DFT results

Formula	Space group	Theory	Bulk modulus B0 [GPa]
intermetallic SrTa2Pt2	I4/mmm, #139	DFT (PBEsol)	126
Zr5TaC2N4	P-6m2, #187	PET-OMAD-S (machine-learned potential)	230
intermetallic PdPt5Ag2	Immm, #71	PET-MAD-S 1.6 (machine-learned potential)	189
Ta2Nb2CN	P3m1, #156	DFT (PBEsol)	261
intermetallic W3Ni2	C2/m, #12	EAM (force field)	190
iron molybdenum germanide Fe3Mo3Ge2	R32, #155	DFT (PBEsol)	203
Mg6TiO8	Fm-3m	SevenNet-0 (machine-learned potential)	128
ordered Mg0.25Zn0.75SiO3	C2, #5	SevenNet-0 (machine-learned potential)	108